Calculated properties

Calculations on the (10-10) surface of V2WB6 [P6/mmm] (4.5 Å film) with TM (remark: doubtful: it includes the strain energy of another functional's geometry) yield a surface formation energy of 3.19 J/m^2.
With LDA, we obtain for the (001) facet of NiCu₂Sn₄ intermetallic [#12] (5.1 Å thick layer) (remark: doubtful: it includes the strain energy of another functional's geometry) a surface formation energy of 0.99 J/m^2.
Calculations on the (001) facet of potassium thallium chloride KTlCl₄ [#88] (15.1 Å thick layer) with PBEsol yield a surface formation energy of 0.08 J/m^2.
Calculations on the (010) facet of Ca₆Pt₅Ag intermetallic [#65] (7.3 Å thick layer) with PET-OMat-S (machine-learned potential) yield a surface formation energy of 0.73 J/m^2.
Calculations on the (10-10) facet of α-UO₃ [#164] (19.5 Å thick layer) with PBEsol yield a surface formation energy of 0.68 J/m^2.
With MACE-MPA-0 (machine-learned potential), we obtain for the (010) surface of Mg3Zn9Al2 [Immm] (9.5 Å film) a surface formation energy of 0.78 J/m^2.
Calculations on the (11-20) facet of SnCsSbBr₆ [#149] (11.2 Å thick layer) with r2SCAN yield a surface formation energy of 0.05 J/m^2.
Calculations on the (100) facet of TaMo₆ intermetallic [#139] (4.7 Å thick layer) with HISS (remark: doubtful: it includes the strain energy of another functional's geometry) yield a surface formation energy of 3.94 J/m^2.